According to r2SCAN meta-GGA, the (210) surface of L21 GaVFe2 has a work function of 4.24 eV.
At the r2SCAN+U level, the (01-15) surface of K2Cu3Ni2F15 (R-3m) shows a work function of 7.51 eV.
At the r2SCAN meta-GGA level, the (100) surface of cubic Y-Mn-Al compound YMnAl4 (#216) shows a work function of 4.15 eV.
At the r2SCAN meta-GGA level, the (10-10) surface of 413 MAX phase Ti4AlN3 shows a work function of 3.48 eV.
At the r2SCAN meta-GGA level, the (111) surface of tetragonal Fe-Ni compound FeNi3 (#139) shows a work function of 4.55 eV.
At the r2SCAN meta-GGA level, the (100) surface of tetragonal LaCo2Ir2B4 (lanthanum cobalt iridium boride) (#81) shows a work function of 2.79 eV.
According to DFT (PBEsol), the (103) surface of tetragonal Mg-V-Pd compound MgV2Pd2 (#139) has a work function of 4.06 eV.
At the r2SCAN meta-GGA level, the (102) surface of monoclinic NiTi6N7 (nickel titanium nitride) (#11) shows a work function of 3.41 eV.
At the r2SCAN meta-GGA level, the (113) surface of BaB6O (P4/mmm) shows a work function of 4.02 eV.
According to r2SCAN meta-GGA, the (101) surface of tetragonal Zr2SnO2 (zirconium tin oxide) (#139) has a work function of 3.58 eV.
According to r2SCAN meta-GGA, the (01-15) surface of HfCo3 (R-3m) has a work function of 4.10 eV.
According to r2SCAN meta-GGA, the (110) surface of tetragonal Ni-Cu-Al compound Ni3CuAl4 (#123) (ISPIN = 1) has a work function of 4.79 eV.
At the r2SCAN meta-GGA level, the (20-21) surface of hexagonal Co-Ru compound CoRu (#194) shows a work function of 4.65 eV.
According to r2SCAN meta-GGA, the (001) surface of YMn2Si2 (I4/mmm) has a work function of 2.88 eV.
According to r2SCAN meta-GGA, the (0001) surface of rhombohedral Pd-Ga-Al compound PdGaAl (#166) has a work function of 4.37 eV.
At the r2SCAN meta-GGA level, the (221) surface of L12 PtCo3 shows a work function of 4.76 eV.
According to r2SCAN meta-GGA, the (012) surface of orthorhombic W-Ni-Be compound WNiBe (#62) (ISPIN = 1) has a work function of 4.59 eV.
At the r2SCAN meta-GGA level, the (110) surface of cubic Sc-Pt-Zn compound ScPtZn2 (#225) shows a work function of 4.39 eV.
At the r2SCAN meta-GGA level, the (321) surface of tetragonal Fe-Ir compound Fe4Ir (#87) shows a work function of 4.19 eV.
According to r2SCAN meta-GGA, the (201) surface of tetragonal Co-Ni-Pt compound Co3NiPt4 (#123) has a work function of 5.05 eV.
At the r2SCAN meta-GGA level, the (211) surface of L12 ZrPt3 (Pm-3m) shows a work function of 4.74 eV.
According to r2SCAN meta-GGA, the (0001) surface of hexagonal NaHgP (sodium mercury phosphide) (#194) has a work function of 2.42 eV.
According to r2SCAN meta-GGA, the (112) surface of tetragonal NbV2Si (niobium vanadium silicide) (#131) has a work function of 3.79 eV.
At the DFT (PBEsol) level, the (310) surface of cubic V-Mo compound VMo (#221) shows a work function of 3.96 eV.